gaseous TaCl4(NHMe), name: tetrachloro(methylamido)tantalum by binary-encounter-Bethe (BEB) theory on G0W0 levels//ωB97X-D3(BJ) (remark: not checked against measurements) => total electron-impact ionization cross section at 100 eV 22.7 Å², total electron-impact ionization cross section at 200 eV 17.6 Å², total electron-impact ionization cross section at 500 eV 10.2 Å², total electron-impact ionization cross section at 1000 eV 6.13 Å²
gaseous C2F5CH2OH, name: 2,2,3,3,3-pentafluoro-1-propanol by binary-encounter-Bethe (BEB) theory on G0W0 levels//ωB97X-D3(BJ) (remark: not checked against measurements) => total electron-impact ionization cross section at 100 eV 12.9 Å², total electron-impact ionization cross section at 200 eV 11.7 Å², total electron-impact ionization cross section at 500 eV 7.70 Å², total electron-impact ionization cross section at 1000 eV 4.89 Å²
gaseous ReO3, name: rhenium trioxide by binary-encounter-Bethe (BEB) theory on G0W0 levels//ωB97X-D3(BJ) (remark: not checked against measurements) => total electron-impact ionization cross section at 100 eV 8.88 Å², total electron-impact ionization cross section at 200 eV 7.66 Å², total electron-impact ionization cross section at 500 eV 4.82 Å², total electron-impact ionization cross section at 1000 eV 3.01 Å²
gaseous GaH3(NH3), name: amminetrihydridogallium by binary-encounter-Bethe (BEB) theory on G0W0 levels//ωB97X-D3(BJ) (remark: not checked against measurements) => total electron-impact ionization cross section at 100 eV 7.64 Å², total electron-impact ionization cross section at 200 eV 6.19 Å², total electron-impact ionization cross section at 500 eV 3.85 Å², total electron-impact ionization cross section at 1000 eV 2.44 Å²
gaseous MoO2Cl2(AsH3), name: (arsine)dichlorodioxomolybdenum by binary-encounter-Bethe (BEB) theory on G0W0 levels//ωB97X-D3(BJ) (remark: not checked against measurements) => total electron-impact ionization cross section at 100 eV 18.4 Å², total electron-impact ionization cross section at 200 eV 14.7 Å², total electron-impact ionization cross section at 500 eV 8.66 Å², total electron-impact ionization cross section at 1000 eV 5.26 Å²
gaseous HOCl, name: hypochlorous acid by binary-encounter-Bethe (BEB) theory on G0W0 levels//ωB97X-D3(BJ) (remark: not checked against measurements) => total electron-impact ionization cross section at 100 eV 5.24 Å², total electron-impact ionization cross section at 200 eV 4.28 Å², total electron-impact ionization cross section at 500 eV 2.56 Å², total electron-impact ionization cross section at 1000 eV 1.56 Å²
gaseous RuO2F2, name: difluorodioxoruthenium by binary-encounter-Bethe (BEB) theory on G0W0 levels//ωB97X-D3(BJ) (remark: not checked against measurements) => total electron-impact ionization cross section at 100 eV 9.61 Å², total electron-impact ionization cross section at 200 eV 8.68 Å², total electron-impact ionization cross section at 500 eV 5.67 Å², total electron-impact ionization cross section at 1000 eV 3.59 Å²
gaseous TiCl3I, name: trichloroiodotitanium by binary-encounter-Bethe (BEB) theory on G0W0 levels//ωB97X-D3(BJ) (remark: not checked against measurements) => total electron-impact ionization cross section at 100 eV 17.6 Å², total electron-impact ionization cross section at 200 eV 13.5 Å², total electron-impact ionization cross section at 500 eV 7.69 Å², total electron-impact ionization cross section at 1000 eV 4.61 Å²
gaseous SiF2ClBr, name: bromochlorodifluorosilane by binary-encounter-Bethe (BEB) theory on G0W0 levels//ωB97X-D3(BJ) (remark: not checked against measurements) => total electron-impact ionization cross section at 100 eV 11.1 Å², total electron-impact ionization cross section at 200 eV 9.06 Å², total electron-impact ionization cross section at 500 eV 5.46 Å², total electron-impact ionization cross section at 1000 eV 3.35 Å²
gaseous SiOF(OH), name: fluoro(hydroxo)oxosilicon by binary-encounter-Bethe (BEB) theory on G0W0 levels//ωB97X-D3(BJ) (remark: not checked against measurements) => total electron-impact ionization cross section at 100 eV 7.09 Å², total electron-impact ionization cross section at 200 eV 6.15 Å², total electron-impact ionization cross section at 500 eV 3.88 Å², total electron-impact ionization cross section at 1000 eV 2.42 Å²
gaseous GaClBr2, name: dibromochlorogallium by binary-encounter-Bethe (BEB) theory on G0W0 levels//ωB97X-D3(BJ) (remark: not checked against measurements) => total electron-impact ionization cross section at 100 eV 13.3 Å², total electron-impact ionization cross section at 200 eV 10.3 Å², total electron-impact ionization cross section at 500 eV 6.13 Å², total electron-impact ionization cross section at 1000 eV 3.77 Å²
gaseous SiH(OEt)3, name: triethoxysilane by binary-encounter-Bethe (BEB) theory on G0W0 levels//ωB97X-D3(BJ) (remark: not checked against measurements) => total electron-impact ionization cross section at 100 eV 25.3 Å², total electron-impact ionization cross section at 200 eV 20.4 Å², total electron-impact ionization cross section at 500 eV 12.1 Å², total electron-impact ionization cross section at 1000 eV 7.40 Å²